bare Ru(0001) surface, HfCl4 adsorbed on a full inhibitor layer of benzaldehyde (bound by benzaldehyde → C7H5O* + ½ H2; 2.5 per nm²), lateral cell area: 1.57 nm² / r2SCAN+rVV10 (remark: the inhibitors move aside, over an unknown barrier) / d_min(Cl_molecule–Ru_surface): 2.61 Å / d_min(Hf_molecule–O_inhibitor): 1.96 Å / vertical distance of the precursor's Hf above the undisturbed layer's highest heavy atom: -0.9 Å / net Bader charge of the adsorbed molecule: -0.03 e